We ran transition-state theory on RPBE//r²SCAN+rVV10 on the ligand transfer F* + HBr → Br* + HF, which hands Br to a top La atom (originally bonded to 9 F) on LaF3(0001) (1.33 nm² cell) (remark: r2SCAN+rVV10 missed its lab check on barriers; a lower path may exist) and found that its log10 r (r in s⁻¹ per free site) from the gas phase at 1 Torr, 250 °C is -0.4 and its log10 r (r in s⁻¹ per free site) from the gas phase at 1 Torr, 350 °C is 0.0.

When the loss of one H atom from adsorbed CH3CHCH2 to the Si/Ti-terminated Ti5Si3(0001) surface, leaving CH3CHCH* and H* is calculated with optB88-vdW//rev-vdW-DF2 (remark: not checked against measurements; the program warned about an electronic state), the reaction energy for separately adsorbed reactants and products is -1.07 eV.

We ran r2SCAN on Ag_i in cubic BP and found that its silver Bader net charge at a total defect charge of +1 is 0.23 e.

When Ga vacancy (V_Ga) near the heterojunction of pseudomorphic Al0.5Ga0.5N with GaN(0001) (Ga-polar (0001) GaN/Al0.5Ga0.5N interface 1, 4.1 Å into the Al0.5Ga0.5N, site with 4 N bonds) is calculated with HSE06 (remark: one site in one model; this method missed its lab check), the thermodynamic charge transition level ε(0/-1) referenced to the GaN valence band maximum is 1.38 eV, the Ec − E(0/-1), GaN is 1.83 eV, the thermodynamic charge transition level ε(0/-1) referenced to the Al0.5Ga0.5N valence band maximum is 1.65 eV, the Ec − E(0/-1), Al0.5Ga0.5N is 2.50 eV, the thermodynamic charge transition level ε(-1/-2) referenced to the GaN valence band maximum is 1.78 eV and the Ec − E(-1/-2), GaN is 1.43 eV.

We ran r2SCAN on an In atom (bonded to 5 O; to 6 O without the defect; 2.57 Å from the defect) at an O vacancy (charge 0; the missing O was bonded to 3 In and 1 Zn; nearest metals Zn at 1.5 Å, In at 2.1 Å, In at 2.1 Å, In at 2.6 Å and In at 3.5 Å) in amorphous 2:1:1 indium-gallium-zinc oxide (remark: not checked against measurements; a learned potential made the glass; it may ionize in a larger cell; with the core hole its sign may differ) and found that its initial-state In 1s core-level binding energy shift relative to the In average in the defect-free film is 0.68 eV and its initial-state chemical shift of the In 1s XPS binding energy from the same atom's defect-free value is 0.18 eV.

We ran r²SCAN on HSE06 geometries on Os_Ti in rutile O2Ti in #136 (charge -1, spin 1/2, about C2h symmetry, nucleus: Os with 6 O at 2.00 to 2.06 Å, part of the defect and with the most spin) (remark: transition-metal guests' couplings missed their lab check; the orbital term is left out, and may be large; the isotropic part lacks core polarization; in a test radical the isotropic part was over 25% off the all-electron value) and found that its b(¹⁸⁹Os) (with A∥ = a + 2b) is -64.8 MHz.

When the reaction O-Sn(NMe2)3* + H2S → O-Sn(NMe2)2(SH)* + HNMe2 (co-reactant's ligand exchange; following O-H* + Sn(NMe2)4 → O-Sn(NMe2)3* + HNMe2; the grafted Sn is bonded to one O of the surface) on OH-terminated α-cristobalite SiO2(101) with 4.9 OH nm⁻² as single silanols (cell area 1.63 nm²) is calculated with transition-state theory on HSE06-D3(BJ)//r²SCAN+rVV10 with a CCSD(T) cluster correction (remark: r2SCAN+rVV10 missed its lab check on barriers; this method's largest rise lies between other states), the log₁₀ of the barrier-crossing rate constant (s⁻¹) from an intermediate at 100 °C is 9.5, the log₁₀ of the barrier-crossing rate constant (s⁻¹) from an intermediate at 200 °C is 10.1, the log₁₀ of the barrier-crossing rate constant (s⁻¹) from an intermediate at 300 °C is 10.5 and the log₁₀ of the barrier-crossing rate constant (s⁻¹) from an intermediate at 400 °C is 10.8.

We ran ωB97M-V/C-PCM//B3LYP-D4 on Zr-O bond breaking by HF(aq) in ZrO2 modeled as a Zr(OH)F2-OZr(OH)3 cluster (3 additional explicit water molecules, 1 M etchant, pathway in which the metal first binds the incoming group) (remark: this method missed its lab check; the change with temperature is unreliable; the metal has fewer neighbors than in many solids, so may react far more easily than its film; the metal may hold too few waters; ωB97M-V's barriers on metals are below measured ones; forms with a further bridge, which can be much lower, were left out) and found that its log10 of the pseudo-first-order Eyring rate constant per bond in s⁻¹ at 80 °C and 1 mol/L etchant is 3.2.

When I_Sb in ordered AlSb0.75As0.25 in #215 (ordered phase of the alloy) is calculated with r²SCAN+rVV10, the iodine Bader net charge at a total defect charge of +2 is -0.82 e, the iodine Bader net charge at a total defect charge of +1 is -0.81 e and the iodine Bader net charge at a total defect charge of 0 is -0.81 e.

When W_Al in AlSc in #221 is calculated with r2SCAN, the Bader charge on W is -2.02 e, the atomic magnetic moment of tungsten is 0 μ_B, the Ω_rel is -1.2 Å3, the shortest tungsten-scandium distance is 2.89 Å and the shortest tungsten-aluminum distance is 3.28 Å.

We ran ωB97M-V/C-PCM//B3LYP-D4 on H3PO4-assisted hydrolysis of the Si–O bond in the SiO2 cluster model Si(OSiH3)F2-OSiH3 in aqueous solution (1 M etchant, 3 more waters treated explicitly, associative channel) (remark: this method missed its lab check) and found that its log10 of the pseudo-first-order Eyring rate constant per bond in s⁻¹ at 25 °C and 1 mol/L etchant is 2.5.

We ran r2SCAN on rutile GeO2:Mo (P42/mnm) with Mo_Ge on 6.25% of Ge sites, 2.2×10²¹ cm⁻³ (neutral dopants in a periodic supercell, undoped r2SCAN lattice parameters, without SOC) (remark: not checked against measurements) and found that its calculated mean energy of the second-lowest majority-spin impurity band in the gap above the valence band edge is 2.05 eV, its calculated E − EV at the bottom of the second-lowest majority-spin in-gap impurity band is 1.97 eV, its calculated top edge of the second-lowest spin-majority impurity band in the band gap relative to the valence band maximum is 2.12 eV, its occupation fraction of the 2nd-lowest majority-spin gap-state band is 100 %, its Mo weight of the second-lowest majority-spin in-gap impurity band is 69 % and its projected weight on the molybdenum dopant's neighbours of the second-lowest majority-spin impurity band in the band gap is 21 %.

When the (Y_Hf + La_Zr) complex in ordered Hf0.5Zr0.5O2 in #7 (atomically ordered alloy, global-minimum geometry for each charge state q) is calculated with r2SCAN (remark: not checked against measurements), the relaxation volume in charge state 0 is 21.0 Å3, the dE_f/dε for biaxial strain in the (001) plane, tension positive, q = 0 is -310 meV/% and the ∂E_form/∂ε for [100] uniaxial loading with free lateral relaxation, tensile strain positive, charge 0 is -98 meV/%.

We ran HSE06 ΔSCF on r²SCAN+rVV10 geometries on an F atom (in C4F3; bonded to C; F-C 1.30 Å) of reacted hexafluorobutadiene (split into 3 × F (on Al) and C4F3 (on Al and N)) on clean (10-10)-oriented AlN surface (adsorbed at a surface density of 1.08 × 10¹⁴ per cm²) (remark: not checked against measurements; other products may be lower) and found that its F 1s binding energy shift with respect to the F–C (1.31 Å) F of the free C4F6 molecule is -2.89 eV.

When a surface Si vacancy on Si-terminated MoSi2(112) (C11b phase) (surface atoms displaced to the lowest-energy structure found in the as-cut cell) is calculated with r²SCAN + transition-state theory with r²SCAN vibrations (remark: this method missed its lab check on pure metals' adatoms; may depend on the cell's size; this form of the face wouldn't be stable in equilibrium; may not be converged with the cell's size), the log10 of the surface mass-transport diffusivity δD (cm³/s) at 100 °C along [11-1], stoichiometric crystal is -34.9, the log10 of the surface mass-transport diffusivity δD (cm³/s) at 300 °C along [11-1], stoichiometric crystal is -25.8 and the log10 of the surface mass-transport diffusivity δD (cm³/s) at 400 °C along [11-1], stoichiometric crystal is -23.3.

When the reaction SiCl4 → SiCl3* + Cl* (dissociative adsorption) on uncovered Ir(111) surface (1.02 nm² supercell) is calculated with r²SCAN+rVV10 (remark: this method missed its lab check on barriers), the activation energy with respect to the adsorbed reactant is 0.01 eV, the ETS relative to separated reactants is -1.07 eV, the reverse activation energy is 1.00 eV and the overall reaction barrier, maximum energy rise from any state to a subsequent state is 0.01 eV.